Task: estimate the r²SCAN+rVV10 result for Cs3YBi2 in Ibam.
Answer: electrons per atom (filled shells, Cs 5p) 6.0, band centre from the valence band top (filled shells, Cs 5p) -9.88 eV, electrons per atom (filled shells, Y 4d) 1.8, electrons per atom (filled shells, Bi 6s) 1.7, band centre from the valence band top (filled shells, Bi 6s) -9.60 eV and electrons per atom (filled shells, Bi 6p) 4.4

Q: What does r²SCAN+rVV10 give for RbNa<sub>2</sub>ScI<sub>6</sub> in R3, No. 146?
A: The electrons per atom (filled shells, Rb 4p) is 6.0, the band centre from the valence band top (filled shells, Rb 4p) is -9.73 eV, the electrons per atom (filled shells, Sc 3d) is 1.6, the electrons per atom (filled shells, I 5p) is 5.5 and the band centre from the valence band top (filled shells, I 5p) is -1.10 eV.

Task: estimate the r2SCAN result for Ba<sub>8</sub>IrPdPt<sub>2</sub> in Cmmm, No. 65.
Answer: electrons per atom (filled shells, Ba 5p) 6.0, band centre from the Fermi level (filled shells, Ba 5p) -13.90 eV, electrons per atom (filled shells, Ir 5d) 8.9, band centre from the Fermi level (filled shells, Ir 5d) -1.57 eV, electrons per atom (filled shells, Pd 4d) 9.7 and band centre from the Fermi level (filled shells, Pd 4d) -2.61 eV

Q: What does r2SCAN give for Sc<sub>4</sub>Cu<sub>2</sub>AuZn in R-3m, No. 166?
A: The electrons per atom (filled shells, Zn 3d) is 9.9 and the band centre from the Fermi level (filled shells, Zn 3d) is -7.29 eV.

Task: estimate the r2SCAN result for Mg<sub>2</sub>ZrAg in P4/mmm, No. 123.
Answer: electrons per atom (filled shells, Zr 4d) 3.5, band centre from the Fermi level (filled shells, Zr 4d) -1.21 eV, electrons per atom (filled shells, Ag 4d) 9.9 and band centre from the Fermi level (filled shells, Ag 4d) -5.29 eV

Task: estimate the r2SCAN result for Mg<sub>2</sub>Ni<sub>2</sub>Al<sub>3</sub> in C2/m, No. 12.
Answer: electrons per atom (filled shells, Ni 3d) 9.0, band centre from the Fermi level (filled shells, Ni 3d) -2.19 eV, electrons per atom (filled shells, Al 3p) 2.7 and band centre from the Fermi level (filled shells, Al 3p) -3.50 eV

Q: What does r2SCAN give for TiTaCrRh in P4mm, No. 99?
A: The electrons per atom (filled shells, Rh 4d) is 8.3 and the band centre from the Fermi level (filled shells, Rh 4d) is -3.58 eV.

Task: estimate the r2SCAN result for Ta<sub>7</sub>P<sub>4</sub> in C2/m, No. 12.
Answer: electrons per atom (filled shells, Ta 5d) 4.2, band centre from the Fermi level (filled shells, Ta 5d) -3.33 eV, electrons per atom (filled shells, P 3p) 3.6 and band centre from the Fermi level (filled shells, P 3p) -5.57 eV

Q: What does r2SCAN give for InMo<sub>6</sub>S<sub>8</sub> Chevrel phase?
A: The electrons per atom (filled shells, In 5s) is 1.3, the band centre from the Fermi level (filled shells, In 5s) is -5.05 eV, the electrons per atom (filled shells, In 5p) is 1.3, the electrons per atom (filled shells, Mo 4d) is 5.2, the band centre from the Fermi level (filled shells, Mo 4d) is -2.68 eV and the electrons per atom (filled shells, S 3p) is 4.5.

Task: estimate the r²SCAN+rVV10 result for RbAg<sub>2</sub>Br<sub>2</sub>Cl in P2<sub>1</sub>/m, No. 11.
Answer: electrons per atom (filled shells, Rb 4p) 6.0, band centre from the valence band top (filled shells, Rb 4p) -9.62 eV, electrons per atom (filled shells, Ag 4d) 9.9, band centre from the valence band top (filled shells, Ag 4d) -2.47 eV, electrons per atom (filled shells, Br 4p) 5.5 and band centre from the valence band top (filled shells, Br 4p) -1.98 eV

Task: estimate the r2SCAN result for ZrCrFe in Amm2, No. 38.
Answer: electrons per atom (filled shells, Zr 4d) 3.2, band centre from the Fermi level (filled shells, Zr 4d) -1.86 eV, electrons per atom (filled shells, Cr 3d) 5.1, band centre from the Fermi level (filled shells, Cr 3d) -2.04 eV, electrons per atom (filled shells, Fe 3d) 6.7 and band centre from the Fermi level (filled shells, Fe 3d) -2.74 eV

Q: What does r2SCAN give for La<sub>2</sub>CuGaAl<sub>6</sub> in P4mm, No. 99?
A: The electrons per atom (filled shells, La 5d) is 2.3, the band centre from the Fermi level (filled shells, La 5d) is -2.48 eV, the electrons per atom (filled shells, La 4f) is 0.2, the band centre from the Fermi level (filled shells, La 4f) is -1.68 eV, the electrons per atom (filled shells, Cu 3d) is 9.7 and the band centre from the Fermi level (filled shells, Cu 3d) is -3.78 eV.

Task: estimate the r2SCAN result for YSc12Zr5 in C2/m.
Answer: electrons per atom (filled shells, Y 4d) 2.4, band centre from the Fermi level (filled shells, Y 4d) -1.28 eV, electrons per atom (filled shells, Sc 3d) 1.8, band centre from the Fermi level (filled shells, Sc 3d) -0.92 eV, electrons per atom (filled shells, Zr 4d) 3.2 and band centre from the Fermi level (filled shells, Zr 4d) -1.13 eV

Task: estimate the r2SCAN result for Sc<sub>3</sub>IrIn<sub>3</sub>Ge<sub>2</sub> in P-62m, No. 189.
Answer: electrons per atom (filled shells, Sc 3d) 1.8, band centre from the Fermi level (filled shells, Sc 3d) -2.25 eV, electrons per atom (filled shells, Ir 5d) 8.1, band centre from the Fermi level (filled shells, Ir 5d) -3.08 eV, electrons per atom (filled shells, In 5s) 1.0 and band centre from the Fermi level (filled shells, In 5s) -6.94 eV

Task: estimate the r2SCAN result for IrZn3 in P63/mmc.
Answer: electrons per atom (filled shells, Ir 5d) 8.7, band centre from the Fermi level (filled shells, Ir 5d) -2.72 eV, electrons per atom (filled shells, Zn 3d) 10 and band centre from the Fermi level (filled shells, Zn 3d) -7.74 eV

Q: What does r2SCAN give for Mg<sub>2</sub>(SO<sub>3</sub>)(SO<sub>4</sub>) in P-1, No. 2?
A: The electrons per atom (filled shells, S 3p) is 1.6, the band centre from the valence band top (filled shells, S 3p) is -6.12 eV, the electrons per atom (filled shells, O 2p) is 5.0 and the band centre from the valence band top (filled shells, O 2p) is -3.93 eV.